[PET-MAD-S 1.6 (machine-learned potential)] InSc2Al4N7 (space group R3m): formation energy = -1.39 eV per atom
[MACE-MPA-0 (machine-learned potential)] V6RhPd (space group Pm-3): formation energy = -0.23 eV per atom
[WC] PbGeAs2 (space group I-42d): computed band gap = 0.00 eV
[HLE17] Cs6TaNbSe8 (space group P-43m), on the lattice of Cs6TaNbPo8: computed smallest direct gap = 2.340 eV